Simulation summary

At the HSE06 level, a substitutional Au atom complexed with a substitutional Se atom in Si-I (spin magnetic moments of 2 and 1 μB in charge states +1 and 0, respectively) (remark: the spin is unsure; such values missed their lab check) shows an emission width at 0 K (electron capture at charge +1) of 0.11 eV and an emission width at 0 K (hole capture at charge 0) of 0.12 eV.
According to HSE06, C replacing O complexed with Sn replacing Hf in monoclinic HfO2 [P2_1/c] (O site in a shell of 4 Hf, mean radius 2.20 Å, charge states 0 and -1 with net moments of 2 μB and 1 μB respectively, the 0 state being metastable) (remark: one charge is never the lowest (negative U); such values missed their lab check) has an emission width at 0 K (electron capture at charge 0) of 0.50 eV.
According to HSE06, Mg replacing Si in β-CSi (spin magnetic moments of 3 and 2 μB in charge states +1 and 0, respectively) (remark: such values missed their lab check) has an emission width at 0 K (electron capture at charge +1) of 0.38 eV.